When YBa3 (No. 225) is calculated with r2SCAN meta-GGA, the ρ(300 K) is 61.6 μΩ·cm.

We ran HSE06 hybrid DFT on hcp Al (No. 194) (+0.8% [0001] uniaxial strain) (remark: doubtful: the k-mesh, or the interpolation on it, may be too coarse) and found that its DOS within ~0.2 eV of E_F is 0.377 states/eV per atom.

When MgScHf2N (P4/mmm) is calculated with PET-MAD-S 1.6 (machine-learned potential), the formation enthalpy is -0.78 eV/atom.

We ran r2SCAN meta-GGA on TaB (No. 63) and found that its DOS within ~0.2 eV of E_F is 0.202 states/eV per atom and its average electron speed at the Fermi level is 6.761 10⁵ m/s.